formula  symmetry  method  electron mass (along b) [m_e]  electron mass (along [101]) [m_e]
Rb₂KPaS₄  P2/m  r²SCAN+rVV10  2.9  42